Within MACE-MPA-0 (machine-learned potential), Cd5CuO6 (P31m, No. 157) is found to have a lowest zone-center optical phonon frequency (negative if imaginary) of 52.03 cm⁻¹.

Within DFT-r2SCAN, MoV3O8 (Cm) (at 3 GPa) is found to have a unit-cell parameter a of 12.28 Å, a lattice parameter b of 3.686 Å, a unit-cell parameter c of 6.365 Å, a mass per unit volume of 4.637 g/cm³, a mean nearest-neighbour distance of 1.804 Å and a smallest first-neighbour distance of molybdenum of 1.915 Å.